1. c-silicon, nearest-neighbor C_Si–N_Si pair, spin magnetic moments of 1 and 0 μB in charge states 0 and -1, respectively: DD-r2SCAN mass-weighted displacement ΔQ between the charge states (0/-1) 0.85 amu^½ Å, largest displacement of an atom between the charge states (0/-1) 0.07 Å
2. 4H-silicon carbide, nearest-neighbor B_Si–Mg_Si pair, kk configuration on Si sites, total magnetic moment 2 μ_B for q = +1 and 3 μ_B for q = 0: HSE06 (remark: the spin is unsure) mass-weighted displacement ΔQ between the charge states (+1/0) 2.83 amu^½ Å, largest displacement of an atom between the charge states (+1/0) 0.41 Å